At the binary-encounter-Bethe (BEB) theory on G0W0 levels//ωB97X-D3(BJ) level, gaseous IrO2I2 (name: diiododioxoiridium) (remark: not checked against measurements) shows a σ_ion (total, electron impact, 10 eV) of 0.107 Å², a σ_ion (total, electron impact, 12 eV) of 1.27 Å², a σ_ion (total, electron impact, 15 eV) of 3.86 Å², a σ_ion (total, electron impact, 20 eV) of 8.15 Å², a σ_ion (total, electron impact, 30 eV) of 13.7 Å² and a σ_ion (total, electron impact, 50 eV) of 17.7 Å².
According to binary-encounter-Bethe (BEB) theory on G0W0 levels//ωB97X-D3(BJ), gaseous CH3 (name: methyl radical) (remark: not checked against measurements) has a σ_ion (total, electron impact, 10 eV) of 0.0185 Å², a σ_ion (total, electron impact, 12 eV) of 0.168 Å², a σ_ion (total, electron impact, 15 eV) of 0.372 Å², a σ_ion (total, electron impact, 20 eV) of 1.11 Å², a σ_ion (total, electron impact, 30 eV) of 2.21 Å² and a σ_ion (total, electron impact, 50 eV) of 3.09 Å².
According to binary-encounter-Bethe (BEB) theory on G0W0 levels//ωB97X-D3(BJ), gaseous SiMe3(NHSiMe3) (name: hexamethyldisilazane (HMDS)) (remark: not checked against measurements) has a σ_ion (total, electron impact, 10 eV) of 0.134 Å², a σ_ion (total, electron impact, 12 eV) of 0.917 Å², a σ_ion (total, electron impact, 15 eV) of 3.80 Å², a σ_ion (total, electron impact, 20 eV) of 10.8 Å², a σ_ion (total, electron impact, 30 eV) of 20.4 Å² and a σ_ion (total, electron impact, 50 eV) of 27.6 Å².
At the binary-encounter-Bethe (BEB) theory on G0W0 levels//ωB97X-D3(BJ) level, gaseous VBr4 (name: vanadium tetrabromide) (remark: not checked against measurements) shows a σ_ion (total, electron impact, 10 eV) of 0.0251 Å², a σ_ion (total, electron impact, 12 eV) of 0.726 Å², a σ_ion (total, electron impact, 15 eV) of 4.28 Å², a σ_ion (total, electron impact, 20 eV) of 9.45 Å², a σ_ion (total, electron impact, 30 eV) of 15.5 Å² and a σ_ion (total, electron impact, 50 eV) of 19.7 Å².
At the binary-encounter-Bethe (BEB) theory on G0W0 levels//ωB97X-D3(BJ) level, gaseous GaCl2(NEtMe) (name: dichloro(ethylmethylamido)gallium) (remark: not checked against measurements) shows a σ_ion (total, electron impact, 10 eV) of 0.131 Å², a σ_ion (total, electron impact, 12 eV) of 0.477 Å², a σ_ion (total, electron impact, 15 eV) of 2.64 Å², a σ_ion (total, electron impact, 20 eV) of 7.33 Å², a σ_ion (total, electron impact, 30 eV) of 13.9 Å² and a σ_ion (total, electron impact, 50 eV) of 19.1 Å².
According to binary-encounter-Bethe (BEB) theory on Hartree-Fock orbitals with an ωB97M-V threshold, gaseous Pt(CO)2(thf) (name: dicarbonyl(tetrahydrofuran)platinum) (remark: not checked against measurements) has a σ_ion (total, electron impact, 10 eV) of 0.274 Å², a σ_ion (total, electron impact, 12 eV) of 1.07 Å², a σ_ion (total, electron impact, 15 eV) of 2.85 Å², a σ_ion (total, electron impact, 20 eV) of 6.81 Å², a σ_ion (total, electron impact, 30 eV) of 13.8 Å² and a σ_ion (total, electron impact, 50 eV) of 20.2 Å².
According to binary-encounter-Bethe (BEB) theory on Hartree-Fock orbitals with an ωB97M-V threshold, gaseous IrOBr4 (name: tetrabromooxoiridium) (remark: not checked against measurements; its ionization threshold is unsure) has a σ_ion (total, electron impact, 10 eV) of 0.00973 Å².
According to binary-encounter-Bethe (BEB) theory on G0W0 levels//ωB97X-D3(BJ), gaseous AlH3(NEtMe2) (name: (ethyldimethylamine)trihydridoaluminium (DMEAA)) (remark: not checked against measurements) has a σ_ion (total, electron impact, 10 eV) of 0.00605 Å², a σ_ion (total, electron impact, 12 eV) of 0.904 Å², a σ_ion (total, electron impact, 15 eV) of 2.80 Å², a σ_ion (total, electron impact, 20 eV) of 7.04 Å², a σ_ion (total, electron impact, 30 eV) of 13.1 Å² and a σ_ion (total, electron impact, 50 eV) of 17.6 Å².
At the binary-encounter-Bethe (BEB) theory on G0W0 levels//ωB97X-D3(BJ) level, gaseous Mn(SiH3)(CO)4 (name: tetracarbonyl(silyl)manganese) (remark: not checked against measurements) shows a σ_ion (total, electron impact, 10 eV) of 0.318 Å², a σ_ion (total, electron impact, 12 eV) of 0.986 Å², a σ_ion (total, electron impact, 15 eV) of 2.52 Å², a σ_ion (total, electron impact, 20 eV) of 6.25 Å², a σ_ion (total, electron impact, 30 eV) of 12.6 Å² and a σ_ion (total, electron impact, 50 eV) of 18.2 Å².
According to binary-encounter-Bethe (BEB) theory on G0W0 levels//ωB97X-D3(BJ), gaseous TiF3(NMe2) (name: (dimethylamido)trifluorotitanium) (remark: not checked against measurements) has a σ_ion (total, electron impact, 10 eV) of 0.0250 Å², a σ_ion (total, electron impact, 12 eV) of 0.242 Å², a σ_ion (total, electron impact, 15 eV) of 0.799 Å², a σ_ion (total, electron impact, 20 eV) of 3.54 Å², a σ_ion (total, electron impact, 30 eV) of 8.15 Å² and a σ_ion (total, electron impact, 50 eV) of 12.6 Å².
At the binary-encounter-Bethe (BEB) theory on G0W0 levels//ωB97X-D3(BJ) level, gaseous ZrS2 (name: zirconium disulfide) (remark: not checked against measurements) shows a σ_ion (total, electron impact, 10 eV) of 0.779 Å², a σ_ion (total, electron impact, 12 eV) of 3.09 Å², a σ_ion (total, electron impact, 15 eV) of 6.13 Å², a σ_ion (total, electron impact, 20 eV) of 9.63 Å², a σ_ion (total, electron impact, 30 eV) of 13.5 Å² and a σ_ion (total, electron impact, 50 eV) of 15.3 Å².
At the binary-encounter-Bethe (BEB) theory on G0W0 levels//ωB97X-D3(BJ) level, gaseous B(NH2)(NHtBu)2 (name: aminobis(tert-butylamino)borane) (remark: not checked against measurements) shows a σ_ion (total, electron impact, 10 eV) of 0.502 Å², a σ_ion (total, electron impact, 12 eV) of 1.34 Å², a σ_ion (total, electron impact, 15 eV) of 4.51 Å², a σ_ion (total, electron impact, 20 eV) of 12.0 Å², a σ_ion (total, electron impact, 30 eV) of 22.9 Å² and a σ_ion (total, electron impact, 50 eV) of 31.8 Å².
At the binary-encounter-Bethe (BEB) theory on G0W0 levels//ωB97X-D3(BJ) level, gaseous MoCl3Br2 (name: dibromotrichloromolybdenum) (remark: not checked against measurements) shows a σ_ion (total, electron impact, 10 eV) of 0.0373 Å², a σ_ion (total, electron impact, 12 eV) of 0.934 Å², a σ_ion (total, electron impact, 15 eV) of 4.35 Å², a σ_ion (total, electron impact, 20 eV) of 10.5 Å², a σ_ion (total, electron impact, 30 eV) of 17.9 Å² and a σ_ion (total, electron impact, 50 eV) of 23.1 Å².
According to binary-encounter-Bethe (BEB) theory on Hartree-Fock orbitals with an ωB97M-V threshold, gaseous SiH2=NH (name: silanimine) (remark: not checked against measurements) has a σ_ion (total, electron impact, 10 eV) of 0.0141 Å², a σ_ion (total, electron impact, 12 eV) of 0.486 Å² and a σ_ion (total, electron impact, 15 eV) of 1.27 Å².
According to binary-encounter-Bethe (BEB) theory on G0W0 levels//ωB97X-D3(BJ), gaseous MoPhCl5 (name: pentachloro(phenyl)molybdenum) (remark: not checked against measurements) has a σ_ion (total, electron impact, 10 eV) of 0.154 Å², a σ_ion (total, electron impact, 12 eV) of 1.61 Å², a σ_ion (total, electron impact, 15 eV) of 6.23 Å², a σ_ion (total, electron impact, 20 eV) of 14.9 Å², a σ_ion (total, electron impact, 30 eV) of 26.4 Å² and a σ_ion (total, electron impact, 50 eV) of 35.2 Å².
At the binary-encounter-Bethe (BEB) theory on G0W0 levels//ωB97X-D3(BJ) level, gaseous AlCp (name: (cyclopentadienyl)aluminium) (remark: not checked against measurements) shows a σ_ion (total, electron impact, 10 eV) of 0.966 Å², a σ_ion (total, electron impact, 12 eV) of 2.34 Å², a σ_ion (total, electron impact, 15 eV) of 4.32 Å², a σ_ion (total, electron impact, 20 eV) of 7.71 Å², a σ_ion (total, electron impact, 30 eV) of 12.2 Å² and a σ_ion (total, electron impact, 50 eV) of 15.3 Å².